Computed values

wurtzite AlN with Ca on 8.33% of the cation sites and Ti on 8.33% of the cation sites, (0001) film at +1% biaxial strain, one quasi-random Al40Ca4Ti4N48 cell | DFT-LDA (remark: the same calculation in HSE06 missed its lab check) | calculated bandgap (counting any defect levels): 1.70 eV
a-InGaZnO (In:Ga:Zn = 1:2:1), O atom (of a hydroxyl; neighbours Zn at 2.03 Å (which has 4 O), In at 2.14 Å (6 O), In at 2.44 Å (6 O); H at 0.973 Å; 0.97 Å from the defect) at interstitial H (charge +1; as a hydroxyl; nearest metals Zn at 2.4 Å, In at 2.6 Å, In at 2.6 Å, Ga at 2.9 Å and Ga at 3.0 Å), convolved with a 1 eV broadening function, energies calibrated on the observed peak of ZnO | r2SCAN with a full core hole (remark: such values missed their lab check; a learned potential made the glass) | O K-edge XANES onset energy at σ = 0.25 Mb: 533.50 eV | O K-edge absorption centroid position in the 528–548 eV window: 539.35 eV | position of the 1st of 2 absorption peaks at the O K edge: 536.2 eV | position of the 2nd of 2 oxygen K-edge absorption peaks: 542.5 eV
a vacancy of W in amorphous Ta40W35Si25, mean over sites | RPBE on r2SCAN geometries (remark: not checked against measurements; a learned potential made the glass; only 2 sites gave a value; sites were chosen for an easy hop of the host's atom) | energy of formation with respect to bulk W: 1.57 eV
the reaction AlHCl* → AlH* + Cl* on Al/Ir-terminated IrAl(110) | RPBE//rev-vdW-DF2 (remark: this method puts whole depositions too far uphill; a bond is so stretched that an adsorbate may be little more than its pieces) | reaction energy with each species adsorbed separately: 1.25 eV
m-HfO2, H interstitial defect next to a H interstitial defect, charge -1, spin 1/2, about Ci symmetry, nucleus: O with 4 Hf at 2.10 to 2.26 Å and 1 H at 2.37 Å, 2.37 Å from the atom with the most spin, mean of 2 alike | HSE06 hybrid DFT (remark: this charge is never the stable one) | isotropic part of the ¹⁷O hyperfine tensor: -12.4 MHz | uniaxial hyperfine constant b of the oxygen-17 nucleus (A∥ = a + 2b): -3.51 MHz | C_Q(¹⁷O): -0.92 MHz | electric field gradient asymmetry parameter: 0.33 | atomic spin population (Voronoi partitioning): 0.027 electrons | local s-channel spin population (PAW-sphere projection): 0.001 electrons
a-InGaZnO (In:Ga:Zn = 5:1:6), O atom (bonded to 2 In and 1 Ga; 3.64 Å from the defect) at an O vacancy holding one H (charge +1; as H on metal; the missing O was bonded to 4 In; nearest metals In at 1.9 Å, In at 2.3 Å, In at 2.3 Å, In at 2.4 Å and In at 3.8 Å) | HSE06 on r2SCAN geometries (remark: such values missed their lab check; a learned potential made the glass) | C_Q (e²qQ/h) of ¹⁷O: 3.94 MHz
amorphous SiO2 with 4.1 OH per nm², reaction O-H* + PH2(tBu) → O-PH(tBu)* + H2 (PH2(tBu) = (tert-butyl)phosphine), 1.45 nm² cell | HSE06-D3(BJ)//r2SCAN+rVV10 (remark: not checked against measurements; one patch of a glass that a learned potential made; the slab has a lower form) | energy of the adsorbed products relative to the separated reactants: -0.49 eV | overall energy change of reaction from isolated reactants to isolated products: -0.42 eV | desorption energy of the gaseous by-product: 0.07 eV
gaseous Hacac, name: acetylacetone (enol) | PBE0-D3(BJ)//ωB97X-D3(BJ) (remark: not checked against measurements; more diffuse functions might bind the anion more; the ion is at best metastable) | vertical detachment energy of the anion: 0.12 eV
the reaction Ru(C2H5)Cl3* → Ru(C2H4)Cl3* + H* on Ru(0001) | r2SCAN+rVV10//rev-vdW-DF2 (remark: this method puts whole depositions too far uphill) | reaction energy with each species adsorbed separately: -0.63 eV
amorphous In-Ga-Zn oxide (In:Ga:Zn = 3:1:2), O atom (bonded to 3 In; to 4 In without the defect; 2.20 Å from the defect) at an O vacancy (charge 0; the missing O was bonded to 3 In and 1 Zn; nearest metals Zn at 1.6 Å, In at 1.9 Å, In at 2.5 Å, In at 2.9 Å and In at 3.1 Å) | HSE06 on r2SCAN geometries (remark: such values missed their lab check; a learned potential made the glass; it may ionize in a larger cell) | C_Q (e²qQ/h) of ¹⁷O: 4.92 MHz
clean (110) facet of W, reaction [C5H14NSi]* + AlEt3 → Et* + [C5H14NSi]AlEt2* (AlEt3 = triethylaluminium) at a full inhibitor layer of (dimethylamino)trimethylsilane (bound by SiMe3(NMe2) → SiC5H14N* + ½ H2; 2.0 per nm²), supercell area of 1.48 nm² | rev-vdW-DF2//r2SCAN+rVV10 (remark: not checked against measurements) | transition-state energy referenced to the reactants at infinite separation: 1.45 eV | barrier height measured from the adsorbed state: 2.03 eV | energy of the adsorbed products relative to the separated reactants: 0.31 eV
Si2CN4 [Aea2, No. 41], Na on the C site | HSE06 hybrid DFT (remark: this charge state isn't settled) | shortest Na–N separation, defect charge +3: 2.48 Å | sodium displacement from the lattice site in the +3 charge state: 2.82 Å | shortest Na–N separation, defect charge +2: 2.52 Å | sodium displacement from the lattice site in the +2 charge state: 2.27 Å | shortest Na–N separation, defect charge +1: 2.39 Å | sodium displacement from the lattice site in the +1 charge state: 2.42 Å
CH3OH adsorbed on Mo(110) precovered with 2.3 (Cp) per nm², 1.75 nm² cell | r2SCAN+rVV10//rev-vdW-DF2 (remark: the same calculation in rev-vdW-DF2 missed its lab check on clean surfaces) | chemisorption or physisorption energy (negative if bound): -0.84 eV
reaction Rh(acac)(CO)2* → Rh(CO)2* + acac* on Rh(111) precovered with 10.2 O per nm², 1.57 nm² cell, acac: acetylacetonate | RPBE//rev-vdW-DF2 (remark: a lower path may have been missed; the reactant is unbound in this method, so this means little) | activation energy from the adsorbed reactant: 1.65 eV
LaPdSn [P-62m, No. 189], geometry optimized at the r²SCAN level | r2SCAN with spin–orbit coupling | ρ₀λ product along a (constant mean free path approximation): 75.4 ×10⁻¹⁶ Ω m² | c-axis ρ₀λ figure of merit in the constant-mean-free-path approximation: 25.6 ×10⁻¹⁶ Ω m² | ratio λ/⟨σ⟩ of mean free path to direction-averaged conductivity (constant λ): 45.7 ×10⁻¹⁶ Ω m²
gas-phase dissociative electron attachment e⁻ + InMe(OEt) → In(OEt) + CH3⁻ | CCSD(T)//ωB97X-D3(BJ) (remark: not checked against measurements) | thermodynamic threshold energy at 0 K: 0.54 eV